First-principles data

Crystal, Case, Theory, Remark, Result
the reaction SiHBr* → SiH* + Br* on Si-terminated hexagonal MoSi2(10-11), -, harmonic transition-state theory on optB88-vdW//rev-vdW-DF2, the same calculation in rev-vdW-DF2 missed its lab check on barriers, log10 k_fwd (s⁻¹) at 200 °C 8.7; log10 k_fwd (s⁻¹) at 300 °C 9.4; log10 k_fwd (s⁻¹) at 400 °C 9.9
"AlF* + * → Al* + F* on Mo(321), with * a surface site", -, harmonic transition-state theory on rev-vdW-DF2, this method missed its lab check on barriers, log10 k_fwd (s⁻¹) at 200 °C 7.7; log10 k_fwd (s⁻¹) at 300 °C 8.5; log10 k_fwd (s⁻¹) at 400 °C 9.0; log10 of the backward rate constant in site⁻¹ s⁻¹ at 300 °C and unit coverages 7.4; log10 of the reactive sticking probability at 300 °C 0.0
the reaction SiHCl* → SiCl* + H* on Rh(211), -, harmonic transition-state theory on rev-vdW-DF2, this method missed its lab check on barriers, log10 k_fwd (s⁻¹) at 200 °C 11.6; log10 k_fwd (s⁻¹) at 300 °C 11.8; log10 k_fwd (s⁻¹) at 400 °C 12.0; log10 of the backward rate constant in site⁻¹ s⁻¹ at 300 °C and unit coverages 0.8
"SiI₃* → SiI₂* + I* on C49 TiSi₂(021) (Si-terminated, a < c < b setting)", -, harmonic transition-state theory on r2SCAN+rVV10//rev-vdW-DF2, the same calculation in rev-vdW-DF2 missed its lab check on barriers; the surface itself rearranges; an adsorbate has partly split; DFT didn't follow the whole path; the saddle is mainly another motion than the bond's breaking, log10 k_fwd (s⁻¹) at 200 °C 11.8; log10 k_fwd (s⁻¹) at 300 °C 11.9; log10 k_fwd (s⁻¹) at 400 °C 11.9
the reaction Al(Me-amd)(C2H5)2* → Al(C2H5)2* + Me-amd* on Al/Ni-terminated NiAl(110), "Me-amd: N,N'-dimethylacetamidinate", harmonic transition-state theory on r2SCAN+rVV10//rev-vdW-DF2, the same calculation in rev-vdW-DF2 missed its lab check on barriers, log10 k_fwd (s⁻¹) at 200 °C 10.1; log10 k_fwd (s⁻¹) at 300 °C 10.6; log10 k_fwd (s⁻¹) at 400 °C 11.0; log10 of the backward rate constant in site⁻¹ s⁻¹ at 300 °C and unit coverages 8.9; log10 of the reactive sticking probability at 300 °C 0.0
elementary step N₂O* → N₂* + O* on EtCp-covered Ru(0001) (1.9 EtCp nm⁻²), periodic surface cell of 1.59 square nanometres, harmonic transition-state theory on r2SCAN+rVV10//rev-vdW-DF2, "the same calculation in rev-vdW-DF2 missed its lab check on clean surfaces' barriers; the barrier may be too high, as the path starts above the reactants' lowest state; the saddle has no imaginary mode on a rigid slab; the saddle is mainly another motion than the bond's breaking", "log10 k_fwd (s⁻¹) at 200 °C 6.3; log10 k_fwd (s⁻¹) at 300 °C 7.5; log10 k_fwd (s⁻¹) at 400 °C 8.4; log10 of the backward rate constant in site⁻¹ s⁻¹ at 300 °C and unit coverages -15.7; log10 of the reactive uptake coefficient at 300 °C, excluding site blocking by the layer 0.0"
the reaction SiClOC(CH3)(CHC(CH3)(O))* → acac* + SiCl* on Sc/Si-terminated ScSi(010) (axes c < a < b), acac: acetylacetonate, harmonic transition-state theory on RPBE//rev-vdW-DF2, "the program warned about an electronic state; the path may rise further; only an estimate, as no saddle converged; further bonds break past the saddle", log10 k_fwd (s⁻¹) at 200 °C 12.4; log10 k_fwd (s⁻¹) at 300 °C 12.4; log10 k_fwd (s⁻¹) at 400 °C 12.4
cleavage of surface-bound NH into adsorbed H and N atoms on the Hf/N-terminated (100) facet of HfN, -, harmonic transition-state theory on r2SCAN+rVV10//rev-vdW-DF2, the same calculation in rev-vdW-DF2 missed its lab check on barriers; the program warned about an electronic state, log10 k_fwd (s⁻¹) at 200 °C -8.7; log10 k_fwd (s⁻¹) at 300 °C -5.0; log10 k_fwd (s⁻¹) at 400 °C -2.4; log10 of the backward rate constant in site⁻¹ s⁻¹ at 300 °C and unit coverages 1.3
transfer of one CH₃CH(CH₂)CH₃ group from adsorbed Al(CH₃CH(CH₂)CH₃)2I to the Al-terminated γ-TiAl(110) surface (leaving adsorbed Al(CH₃CH(CH₂)CH₃)I), -, harmonic transition-state theory on RPBE//rev-vdW-DF2, -, log10 k_fwd (s⁻¹) at 200 °C 12.4; log10 k_fwd (s⁻¹) at 300 °C 12.4; log10 k_fwd (s⁻¹) at 400 °C 12.5; log10 of the backward rate constant in site⁻¹ s⁻¹ at 300 °C and unit coverages 7.4; log10 of the reactive sticking probability at 300 °C -6.4
SiFCH₃(a) → SiCH₃(a) + F(a) on the Ir(111) facet, -, harmonic transition-state theory on RPBE//rev-vdW-DF2, -, log10 k_fwd (s⁻¹) at 200 °C 1.0; log10 k_fwd (s⁻¹) at 300 °C 3.1; log10 k_fwd (s⁻¹) at 400 °C 4.5; log10 of the backward rate constant in site⁻¹ s⁻¹ at 300 °C and unit coverages 12.2
the reaction CHOH* → HCO* + H* on Co(0001), -, harmonic transition-state theory on rev-vdW-DF2, this method missed its lab check on barriers, log10 k_fwd (s⁻¹) at 200 °C 6.5; log10 k_fwd (s⁻¹) at 300 °C 7.7; log10 k_fwd (s⁻¹) at 400 °C 8.5; log10 of the backward rate constant in site⁻¹ s⁻¹ at 300 °C and unit coverages 3.0
the reaction CH2* → CH* + H* on Si-terminated MnP-type RhSi(011) (axes b < a < c), -, harmonic transition-state theory on r2SCAN+rVV10//rev-vdW-DF2, the same calculation in rev-vdW-DF2 missed its lab check on barriers, log10 k_fwd (s⁻¹) at 200 °C -0.5; log10 k_fwd (s⁻¹) at 300 °C 1.9; log10 k_fwd (s⁻¹) at 400 °C 3.6; log10 of the backward rate constant in site⁻¹ s⁻¹ at 300 °C and unit coverages 7.4
ScCp2Cl dechlorination (ScCp2Cl* + AlH₂* → ScCp2* + AlH₂Cl*) over Al/Sc-terminated Al₃Sc(111), -, harmonic transition-state theory on r2SCAN+rVV10//rev-vdW-DF2, the same calculation in rev-vdW-DF2 missed its lab check on barriers, base-10 logarithm of the per-site forward rate constant in s⁻¹ at 200 °C and unit coverages 6.0; base-10 logarithm of the per-site forward rate constant in s⁻¹ at 300 °C and unit coverages 7.1; base-10 logarithm of the per-site forward rate constant in s⁻¹ at 400 °C and unit coverages 7.9; log10 of the backward rate constant in site⁻¹ s⁻¹ at 300 °C and unit coverages 9.7
surface reaction Al(CH₃CH(CH₂)CH₃)Cl₂(ads) → Al(CH₃CH(CH₂)CH₃)Cl(ads) + Cl(ads) on aluminum-terminated Al₃Ti(110), -, harmonic transition-state theory on rev-vdW-DF2, this method missed its lab check on barriers, log10 k_fwd (s⁻¹) at 200 °C 10.6; log10 k_fwd (s⁻¹) at 300 °C 11.0; log10 k_fwd (s⁻¹) at 400 °C 11.2; log10 of the backward rate constant in site⁻¹ s⁻¹ at 300 °C and unit coverages 12.3; log10 of the reactive sticking probability at 300 °C 0.0
elementary step Rh(CH₂CHCH₂)(CO)₂* + H* → Rh(CO)₂* + CH₃CHCH₂* on Al/Rh-terminated RhAl(110), -, harmonic transition-state theory on optB88-vdW//rev-vdW-DF2, "the same calculation in rev-vdW-DF2 missed its lab check on barriers; the saddle is only one stage's, and another may be higher; DFT didn't follow the whole path", base-10 logarithm of the per-site forward rate constant in s⁻¹ at 200 °C and unit coverages 4.5; base-10 logarithm of the per-site forward rate constant in s⁻¹ at 300 °C and unit coverages 6.0; base-10 logarithm of the per-site forward rate constant in s⁻¹ at 400 °C and unit coverages 7.0; log10 of the backward rate constant in site⁻¹ s⁻¹ at 300 °C and unit coverages 4.1
WOCl₄* → WCl₄* + O* on the Si-terminated tetragonal WSi₂(112) surface, -, harmonic transition-state theory on rev-vdW-DF2, "this method missed its lab check on barriers; the surface itself rearranges; a lower path, on which other bonds change too, may exist; a reactant or product has no intact minimum", log10 k_fwd (s⁻¹) at 200 °C 1.7; log10 k_fwd (s⁻¹) at 300 °C 3.6; log10 k_fwd (s⁻¹) at 400 °C 5.0; log10 of the reactive sticking probability at 300 °C 0.0
"detachment of CH₃CH(CH₃)NC(CH₃)NC(CH₃)CH₃ from the Cu adatom of Cu(CH₃CH(CH₃)NC(CH₃)NC(CH₃)CH₃)* on Cu(111), with CH₃CH(CH₃)NC(CH₃)NC(CH₃)CH₃ remaining on the surface", -, harmonic transition-state theory on optB88-vdW//rev-vdW-DF2, the same calculation in rev-vdW-DF2 missed its lab check on barriers, log10 k_fwd (s⁻¹) at 200 °C -1.4; log10 k_fwd (s⁻¹) at 300 °C 0.6; log10 k_fwd (s⁻¹) at 400 °C 2.1; log10 of the backward rate constant in site⁻¹ s⁻¹ at 300 °C and unit coverages 10.3
"cleavage of hydrogen from surface-bound CH₃NC, with CH₂NC and H both staying adsorbed, on Mo₅Si₃(110) terminated by silicon", -, harmonic transition-state theory on optB88-vdW//rev-vdW-DF2, the same calculation in rev-vdW-DF2 missed its lab check on barriers, log10 k_fwd (s⁻¹) at 200 °C 4.8; log10 k_fwd (s⁻¹) at 300 °C 6.1; log10 k_fwd (s⁻¹) at 400 °C 7.1; log10 of the backward rate constant in site⁻¹ s⁻¹ at 300 °C and unit coverages 5.4
Al(C₂H₅)(CH₃)(ads) → Al(CH₃)(ads) + C₂H₅(ads) on Al₃Ta(110) with Al termination, -, harmonic transition-state theory on optB88-vdW//rev-vdW-DF2, the same calculation in rev-vdW-DF2 missed its lab check on barriers, log10 k_fwd (s⁻¹) at 200 °C 11.1; log10 k_fwd (s⁻¹) at 300 °C 11.6; log10 k_fwd (s⁻¹) at 400 °C 11.7; log10 of the backward rate constant in site⁻¹ s⁻¹ at 300 °C and unit coverages 13.1
elementary step IrH(PF₃)* → IrH* + PF₃* on IrAl(110) with mixed Al/Ir termination, -, harmonic transition-state theory on optB88-vdW//rev-vdW-DF2, "the same calculation in rev-vdW-DF2 missed its lab check on barriers; only an estimate, as no saddle converged", log10 k_fwd (s⁻¹) at 200 °C 0.4; log10 k_fwd (s⁻¹) at 300 °C 2.4; log10 k_fwd (s⁻¹) at 400 °C 3.9; log10 of the backward rate constant in site⁻¹ s⁻¹ at 300 °C and unit coverages 5.4
elementary step CHOH* → HCO* + H* on β-Mo₂N(001) (Mo/N termination), -, harmonic transition-state theory on RPBE//rev-vdW-DF2, the program warned about an electronic state, log10 k_fwd (s⁻¹) at 200 °C 6.7; log10 k_fwd (s⁻¹) at 300 °C 7.8; log10 k_fwd (s⁻¹) at 400 °C 8.6
bond-breaking step that turns adsorbed Ti(NH₃)Cl into adsorbed Ti(NH₂)Cl plus hydrogen adatom on N/Ti-terminated TiN(100), -, harmonic transition-state theory on RPBE//rev-vdW-DF2, -, log10 k_fwd (s⁻¹) at 200 °C 6.2; log10 k_fwd (s⁻¹) at 300 °C 7.2; log10 k_fwd (s⁻¹) at 400 °C 7.9; log10 of the backward rate constant in site⁻¹ s⁻¹ at 300 °C and unit coverages 0.7
the reaction CH2CCH* → CH2CC* + H* on N-terminated ε-TaN(10-11), -, harmonic transition-state theory on RPBE//rev-vdW-DF2, -, log10 k_fwd (s⁻¹) at 200 °C 3.3; log10 k_fwd (s⁻¹) at 300 °C 5.1; log10 k_fwd (s⁻¹) at 400 °C 6.3; log10 of the backward rate constant in site⁻¹ s⁻¹ at 300 °C and unit coverages 4.2
reaction Al(CH3CH(CH2)CH3)3Cl* → Al(CH3CH(CH2)CH3)2Cl* + CH3CH(CH2)CH3* on Al-terminated θ-CuAl2(001), -, harmonic transition-state theory on RPBE//rev-vdW-DF2, "only an estimate, as no saddle converged", log10 k_fwd (s⁻¹) at 200 °C 10.7; log10 k_fwd (s⁻¹) at 300 °C 11.2; log10 k_fwd (s⁻¹) at 400 °C 11.6; log10 of the backward rate constant in site⁻¹ s⁻¹ at 300 °C and unit coverages 6.0